gaseous LiBr⁺, doublet, cation of: lithium bromide | ωB97X-D3(BJ) | Li-Br internuclear distance 2.492 angstrom